{"formula": "orthorhombic Ag2SiO3", "sg": "P212121", "case": "[010] axis strained uniaxially by +1.6%", "xc": "r2SCAN meta-GGA", "harmonic mean of the directional hole effective masses [m₀]": 2.087, "elastic strain energy [meV/atom]": 0.309, "σ (uniaxial, tension positive) [GPa]": 0.527}
{"formula": "Zr5Ge3", "sg": "P63/mcm", "case": "+2% biaxial strain in the (0001) plane", "xc": "PET-MAD-S 1.6 (machine-learned potential)", "elastic strain energy [meV/atom]": 13.24, "mean in-plane normal stress in the tension-positive convention [GPa]": 5.174}
{"formula": "monoclinic LaAg5Se4", "sg": "C2/m", "case": "biaxially strained by +1.6% in the (100) plane, cell otherwise fixed", "xc": "SG4", "elastic strain energy [meV/atom]": 4.456, "mean in-plane normal stress in the tension-positive convention [GPa]": 1.918}
{"formula": "ScPt5As", "sg": "P4/mmm", "xc": "r2SCAN meta-GGA", "density ρ [g cm⁻³]": 16.03, "avg. NN distance rNN [Å]": 2.615, "lattice parameter a [Å]": 4.010, "lattice parameter c [Å]": 7.057, "⟨d⟩ from the As site to its 8 NNs [Å]": 2.534}